{"formula": "orthorhombic LaGd3V4O16", "sg": "C222", "xc": "r2SCAN", "onset of opposite-spin states below the top of the valence band [eV]": 0.00, "fully spin-polarised energy range at the bottom of the conduction band [eV]": 0.03}
{"formula": "monoclinic Fr2CrH4F10", "sg": "P21/c", "xc": "r2SCAN+U", "onset of opposite-spin states below the top of the valence band [eV]": 1.54, "fully spin-polarised energy range at the bottom of the conduction band [eV]": 1.46}
{"formula": "tetragonal Cs2NaUOF5", "sg": "I4mm", "xc": "r2SCAN+U", "onset of opposite-spin states below the top of the valence band [eV]": 2.63, "fully spin-polarised energy range at the bottom of the conduction band [eV]": 0.63}
{"formula": "cubic NaEuIrH6", "sg": "F-43m", "xc": "r2SCAN", "onset of opposite-spin states below the top of the valence band [eV]": 3.53, "fully spin-polarised energy range at the bottom of the conduction band [eV]": 0.12}
{"formula": "trigonal RbNiRhF6", "sg": "P312", "xc": "r2SCAN+U", "onset of opposite-spin states below the top of the valence band [eV]": 0.01, "fully spin-polarised energy range at the bottom of the conduction band [eV]": 0.00}
{"formula": "Ca3Fe3SbSi2O14", "sg": "P321", "xc": "r2SCAN+U", "onset of opposite-spin states below the top of the valence band [eV]": 0.16, "fully spin-polarised energy range at the bottom of the conduction band [eV]": 0.18}
{"formula": "monoclinic Cs2LiVF6", "sg": "C2/m", "xc": "r2SCAN+U", "onset of opposite-spin states below the top of the valence band [eV]": 3.45, "fully spin-polarised energy range at the bottom of the conduction band [eV]": 1.23}
{"formula": "triclinic Ni3Mo2O8(SeO3)", "sg": "P-1", "xc": "r2SCAN+U", "onset of opposite-spin states below the top of the valence band [eV]": 0.29, "fully spin-polarised energy range at the bottom of the conduction band [eV]": 0.10}
{"formula": "triclinic C24H24CoN6O4", "sg": "P-1", "xc": "r2SCAN+rVV10", "onset of opposite-spin states below the top of the valence band [eV]": 0.60, "fully spin-polarised energy range at the bottom of the conduction band [eV]": 0.30}
{"formula": "trigonal NaCaUBr6", "sg": "P-31c", "xc": "r2SCAN+U", "onset of opposite-spin states below the top of the valence band [eV]": 2.27, "fully spin-polarised energy range at the bottom of the conduction band [eV]": 0.43}
{"formula": "monoclinic Gd2V2O7", "sg": "C2", "xc": "r2SCAN+U", "onset of opposite-spin states below the top of the valence band [eV]": 2.59, "fully spin-polarised energy range at the bottom of the conduction band [eV]": 1.00}
{"formula": "monoclinic NaTiVCl6", "sg": "C2/c", "xc": "r2SCAN+U", "onset of opposite-spin states below the top of the valence band [eV]": 2.25, "fully spin-polarised energy range at the bottom of the conduction band [eV]": 0.66}
{"formula": "tetragonal Ag4NiF6", "sg": "P4/mnc", "xc": "r2SCAN+U", "onset of opposite-spin states below the top of the valence band [eV]": 0.02, "fully spin-polarised energy range at the bottom of the conduction band [eV]": 0.02}
{"formula": "Cs3PuO4(OH)2·H2O", "sg": "P21/c", "xc": "r2SCAN+U", "onset of opposite-spin states below the top of the valence band [eV]": 0.24, "fully spin-polarised energy range at the bottom of the conduction band [eV]": 0.09}
{"formula": "CeGdZn2As2O2", "sg": "P4mm", "xc": "r2SCAN", "onset of opposite-spin states below the top of the valence band [eV]": 0.86, "fully spin-polarised energy range at the bottom of the conduction band [eV]": 0.17}
{"formula": "trigonal Tl6PuBr8", "sg": "P-31m", "xc": "r2SCAN+U", "onset of opposite-spin states below the top of the valence band [eV]": 3.11, "fully spin-polarised energy range at the bottom of the conduction band [eV]": 0.11}